Simulation summary

m-ZrO2, Ta_Zr–Y_Zr complex, charge -1, spin 1/2, about C1 symmetry, nucleus: Ta with 7 O at 2.01 to 2.24 Å, part of the defect and with the most spin by HSE06 (remark: transition-metal guests' couplings missed their lab check; much of the isotropic part may be the PAW potential's error; the PAW potential made test molecules' isotropic parts too large; the orbital term is left out, and may be large; the isotropic part lacks core polarization; in a test radical the isotropic part was over 25% off the all-electron value) -> smallest-magnitude principal value of the ¹⁸¹Ta hyperfine coupling tensor -313 MHz, ¹⁸¹Ta hyperfine matrix eigenvalue with the middle absolute value -435 MHz, tantalum-181 principal hyperfine parameter of greatest magnitude -568 MHz
Ge, point defect Ta_Ge, at the measured lattice, charge -1, spin 1, about Td symmetry, nucleus: Ta with 4 Ge at 2.52 Å, part of the defect and with the most spin by HSE06 (remark: transition-metal guests' couplings missed their lab check; much of the isotropic part may be the PAW potential's error; the PAW potential made test molecules' isotropic parts too large; the orbital term is left out, and may be large; the isotropic part lacks core polarization; in a test radical the isotropic part was over 25% off the all-electron value) -> smallest-magnitude principal value of the ¹⁸¹Ta hyperfine coupling tensor -94.3 MHz, ¹⁸¹Ta hyperfine matrix eigenvalue with the middle absolute value -94.3 MHz, tantalum-181 principal hyperfine parameter of greatest magnitude -94.3 MHz
HfZrO4 in Pc, Mg_Hf–Ta_Hf complex, polar orthorhombic phase, Hf and Zr in alternate (001) planes, charge -2, spin 1/2, about C1 symmetry, nucleus: Ta with 7 O at 2.01 to 2.31 Å, part of the defect and with the most spin by HSE06 (remark: transition-metal guests' couplings missed their lab check; much of the isotropic part may be the PAW potential's error; the PAW potential made test molecules' isotropic parts too large; the orbital term is left out, and may be large; the isotropic part lacks core polarization; in a test radical the isotropic part was over 25% off the all-electron value) -> smallest-magnitude principal value of the ¹⁸¹Ta hyperfine coupling tensor -362 MHz, ¹⁸¹Ta hyperfine matrix eigenvalue with the middle absolute value -415 MHz, tantalum-181 principal hyperfine parameter of greatest magnitude -614 MHz
baddeleyite-type HfO2, S_O–Ta_Hf complex, charge 0, spin 1/2, on the O site with 3 Hf at a mean 2.08 Å, about C1 symmetry, nucleus: Ta with 6 O at 2.08 to 2.21 Å and 1 S at 2.32 Å, part of the defect and with the most spin by HSE06 (remark: transition-metal guests' couplings missed their lab check; much of the isotropic part may be the PAW potential's error; the PAW potential made test molecules' isotropic parts too large; the orbital term is left out, and may be large; the isotropic part lacks core polarization; in a test radical the isotropic part was over 25% off the all-electron value) -> smallest-magnitude principal value of the ¹⁸¹Ta hyperfine coupling tensor -300 MHz, ¹⁸¹Ta hyperfine matrix eigenvalue with the middle absolute value -388 MHz, tantalum-181 principal hyperfine parameter of greatest magnitude -517 MHz